Formula & Functional & d(ad–Ir), shortest, most stable site [angstrom] & had at the global-minimum site (zero at the clean surface's outermost atom) [angstrom] & Bader charge in the ground-state adsorption site [e] & Magnitude of the Hirshfeld atomic spin population N↑ − N↓ of the adatom at the minimum-energy site [μB] & ΔE(hcp − fcc) [eV] \\
\hline
individual Ti atom on the (111) surface of Ir & r2SCAN+rVV10 & 2.37 & 1.79 & 1.34 & 0.00 & -0.263 \\